First-principles data

- Cu<sub>2</sub>HgSnS<sub>4</sub> [I-42m], Ti on the Sn site, 1 in 4: DFT (r2SCAN) a 5.567 Å, cell length c 10.85 Å, mean dopant-site bond length (CN = 4) 2.305 Å, volume change per atom -1.462 %